DFT-r2SCAN predicts that Sc2MgSn3 (C2/c, No. 15) has an average QTAIM atomic volume of Sc of 13.0 Å^3, an average QTAIM atomic volume of Mg of 7.7 Å^3 and an average QTAIM atomic volume of Sn of 34.6 Å^3.
DFT-r2SCAN gives Hf4Fe4Si7 (I4/mmm) an average QTAIM atomic volume of Hf of 13.6 Å^3, an average QTAIM atomic volume of Fe of 11.7 Å^3 and an average QTAIM atomic volume of Si of 15.4 Å^3.
r²SCAN+rVV10 predicts that Na2ZnHf2Se6 (C2/m, No. 12) has an average QTAIM atomic volume of Na of 9.4 Å^3, an average QTAIM atomic volume of Zn of 12.3 Å^3, an average QTAIM atomic volume of Hf of 13.1 Å^3 and an average QTAIM atomic volume of Se of 34.2 Å^3.
r²SCAN+rVV10 gives AlSe (R3m, No. 160) an average QTAIM atomic volume of Al of 9.5 Å^3 and an average QTAIM atomic volume of Se of 37.2 Å^3.
r²SCAN+rVV10 gives C4H12AgCsN2O8S4 (C2/c, No. 15) an average QTAIM atomic volume of Cs of 36.2 Å^3, an average QTAIM atomic volume of Ag of 23.8 Å^3, an average QTAIM atomic volume of C of 10.7 Å^3, an average QTAIM atomic volume of O of 17.8 Å^3, an average QTAIM atomic volume of N of 14.0 Å^3 and an average QTAIM atomic volume of H of 5.7 Å^3.
DFT-r2SCAN gives CaScMg6 (P-6m2, No. 187) an average QTAIM atomic volume of Ca of 16.3 Å^3, an average QTAIM atomic volume of Sc of 19.2 Å^3 and an average QTAIM atomic volume of Mg of 26.9 Å^3.
r²SCAN+U predicts that Li4CoO4 (P-1, No. 2) has an average QTAIM atomic volume of Li of 3.1 Å^3, an average QTAIM atomic volume of Co of 8.9 Å^3 and an average QTAIM atomic volume of O of 16.6 Å^3.
r²SCAN+U predicts that GeVO4 (Cmmm, No. 65) has an average QTAIM atomic volume of Ge of 6.1 Å^3, an average QTAIM atomic volume of V of 6.7 Å^3 and an average QTAIM atomic volume of O of 11.1 Å^3.
DFT-r2SCAN predicts that Ca3UNp2N6 (C2/m, No. 12) has an average QTAIM atomic volume of Ca of 12.5 Å^3, an average QTAIM atomic volume of U of 16.5 Å^3, an average QTAIM atomic volume of Np of 17.8 Å^3 and an average QTAIM atomic volume of N of 15.6 Å^3.
DFT-r2SCAN gives LaAuSi (P-6m2, No. 187) an average QTAIM atomic volume of La of 22.1 Å^3, an average QTAIM atomic volume of Au of 27.3 Å^3 and an average QTAIM atomic volume of Si of 20.9 Å^3.
DFT-r2SCAN gives Nb2Co2Ir (P4/mbm) an average QTAIM atomic volume of Nb of 12.6 Å^3, an average QTAIM atomic volume of Co of 12.6 Å^3 and an average QTAIM atomic volume of Ir of 20.2 Å^3.
DFT-r2SCAN predicts that BaHg(SeO4)2 (R-3, No. 148) has an average QTAIM atomic volume of Ba of 24.1 Å^3, an average QTAIM atomic volume of Hg of 18.1 Å^3, an average QTAIM atomic volume of Se of 8.4 Å^3 and an average QTAIM atomic volume of O of 15.1 Å^3.